KCdPuBr6 [No. 163] by HSE06 => calculated VBM–CBM gap 3.45 eV
C4H7NO4 [P21] by HSE06 => calculated minimum direct energy gap 6.43 eV, calculated band gap including spin-orbit coupling 6.23 eV
RhPd3Cu12 [No. 123] by r²SCAN => Rh 4d PDOS at E_F (states/eV/Rh atom) 1.30, Pd 4d PDOS at E_F (states/eV/Pd atom) 0.20, Cu 3d PDOS at E_F (states/eV/Cu atom) 0.22
Mn6CoIr [No. 38] by r²SCAN => D(E_F) with spin-orbit interaction 0.45 per eV per atom, E_coh (SOC) 4.02 eV per atom
TaNb2Ru5 [Pbam] by r²SCAN => bare plasma frequency ω_pl 3.34 eV, RMS Fermi velocity 4.43 ×10⁵ m/s, figure of merit ρ_0λ 20.9 ×10⁻¹⁶ Ω m², lowest plasma frequency ω_p 2.64 eV, maximum plasma frequency 3.83 eV, ρ × λ (best axis) 16.1 ×10⁻¹⁶ Ω m²
Na3WO4Cl [P4/nmm] by r²SCAN => average Bader charge of Na 0.89 e, average Bader charge of W 2.92 e, average Bader charge of O -1.18 e, average Bader charge of Cl -0.86 e
Ga2Sn [No. 194] by r²SCAN => enthalpy of formation 0.21 eV per atom
Ni6GeSb [No. 25] by r²SCAN => average Bader charge of Ni -0.08 e, average Bader charge of Ge 0.13 e, average Bader charge of Sb 0.33 e
AgPbBrCl2 [No. 11] by r2SCAN+rVV10 => energy offset between the first and second valence bands 0.02 eV
ScCr6GaGe5 [Pm] by r²SCAN => 4p-projected electron count per Ga site in the occupied bands 2.1, normalized first moment of the occupied Ga 4p projected density of states about E_F -3.54 eV, 4s-projected electron count per Ge site in the occupied bands 1.4, normalized first moment of the occupied Ge 4s projected density of states about E_F -8.97 eV, 4p-projected electron count per Ge site in the occupied bands 2.9, normalized first moment of the occupied Ge 4p projected density of states about E_F -3.42 eV
C6H18CoHgN4Sb2Se5 [P-1] by r2SCAN+rVV10 => magnetic moment per atom 0.00 μ_B/atom
Sc6CoNi2 [No. 71] by r²SCAN => average Bader charge of Sc 1.18 e, average Bader charge of Co -2.69 e, average Bader charge of Ni -1.94 e